Calculated properties

compound	system	functional	remark	ΔN_Bader of the adsorbate (core-hole state minus ground state, overestimates charge transfer)
amorphous InGaZnO4 surface with OH at an areal density of 6.9 nm⁻²	O atom (in C5H8InO3; bonded to C and In; one of 2 alike) of the adsorbed product of the step O-In(acac)2* + H2O → O-In(OH)(acac)* + Hacac (earlier: In(acac)3 binds at O-H and loses acac as Hacac), coverage 0.86 per nm²	r²SCAN on r²SCAN+rVV10 geometries	one small patch, and a learned potential made the glass; the surface is metastable, as it has a lower form; the product may have lower forms	0.17